r2SCAN+U gives triclinic Ni2InGaO5 in P-1 a formation energy of -1.67 eV/atom.

DFT-r2SCAN predicts that monoclinic LaSmSiO5 in C2/m has a formation energy of -3.49 eV/atom.

DFT-r2SCAN predicts that rhombohedral MgAl2O4 in R3m has a shear modulus of 75 GPa and a Young's modulus of 199 GPa. Measurements on MgAl2O4 (Fd-3m) find a Young's modulus of 238 GPa (ceramic). Measurements on MgAl2O4 (spinel, Fd-3m) find a shear modulus of 108.3 GPa (298 K).

r2SCAN+rVV10 predicts that triclinic Hf3Te5 in P-1 has a density of 8.51 g/cm³, an energy above competing phases of 0 meV/atom, a cohesive energy of 5.02 eV/atom and a states at Fermi level of 0.44 per eV per atom.

DFT-r2SCAN gives NaLi4Sc6Cr3O6(CO3)10 in P1 a density of 3.15 g/cm³, an energy above competing phases of 18 meV/atom and a cohesive energy of 6.00 eV/atom.

DFT-HSE06 gives CrVOI2 in P42/mmc a calculated least direct gap of 2.12 eV.

DFT-r2SCAN gives monoclinic InAlO in Pm a density of 5.33 g/cm³, an energy above competing phases of 77 meV/atom, a cohesive energy of 4.71 eV/atom and a states at Fermi level of 0.19 per eV per atom.

r2SCAN+rVV10 gives Ir3BSb in P-1 an energy above competing phases of 96 meV/atom, a cohesive energy of 6.53 eV/atom and a states at Fermi level of 0.38 per eV per atom.

r2SCAN+U+rVV10 gives CaCu6MnTc8O24 in R3 a volume of 10.4 Å³/atom.

DFT-r2SCAN gives orthorhombic Mn2Fe2Ir2AlB2 in Cmmm a shear modulus of 131 GPa and a Young's modulus of 332 GPa.

DFT-r2SCAN gives rhombohedral Pd6VSe2S6 in R3 a density of 6.17 g/cm³, an energy above competing phases of 62 meV/atom and a cohesive energy of 3.98 eV/atom.

DFT-r2SCAN gives tetragonal CsClO4 in P4/ncc a magnetic moment of 0.00 μB/atom.

DFT-r2SCAN predicts that MnPd4Te in I4/mmm has a calculated band gap of 0.00 eV.

DFT-r2SCAN predicts that monoclinic TaCo4Ge4 in C2/m has a volume of 13.2 Å³/atom.

DFT-r2SCAN gives trigonal V2CS2 in P-3m1 a formation energy of -0.86 eV/atom.

PBEsol+DMFT at 600 K with J = 0.7 eV and a fixed double counting gives orthorhombic FePd2Se2 in Ibam (j: 0.7, double counting: fixed, bands: pbesol, kelvin: 600) a magnetic ions' share of the states at the poorer edge of the gap by DMFT, taken as 0 if there is no gap or a wide band sets it of 0.00 %.